Computed values

| formula | symmetry | system | observed | method | remark | result |
|---|---|---|---|---|---|---|
| CdMgSe2 | R3m | - | - | HSE06 | - | calculated minimum vertical band gap 2.344 eV |
| graphite (C) | P6_3/mmc, #194 | -1.2% biaxial strain parallel to (0001) | - | rev-vdW-DF2 | - | strain perpendicular to the (0001) plane -0.241 % |
| zinc gallium oxide (ZnGa2O4) | Fd-3m, #227 | fixed ZnAl2O4 cell | - | HSE06@PBE | - | calculated E_g 5.11 eV |
| BN | F-43m | - | longitudinal speed of sound 16420 m/s, or 16.42 km/s (zincblende, orientational average, from measured elastic moduli), transverse speed of sound 10780 m/s (zinc blende, average calculated from measured elastic moduli), Debye temperature 1700 K (zincblende) | PET-OMAD-S (machine-learned potential) | - | v_L (polycrystal) 15.20 km/s; transverse wave speed c_T in a polycrystalline solid 9.790 km/s; elastic Debye temperature θ_D 1776 K |
| GaAl2PSb2 | Cm, #8 | - | - | PET-MAD-S 1.6 (machine-learned potential) | - | bulk modulus 59 GPa |
| fluorite-type AuGa2 | - | P = 2.5 GPa | - | r2SCAN | without LO-TO splitting | highest optical phonon frequency at Γ 158 cm-1 |
| antifluorite Li2O | - | -1% biaxial strain parallel to (001) | - | mBJ | doubtful | electron effective mass m* 0.59 mₑ |
| TaW2Ti | Pmmm | - | - | PBE | - | calculated E_g 0.00 eV |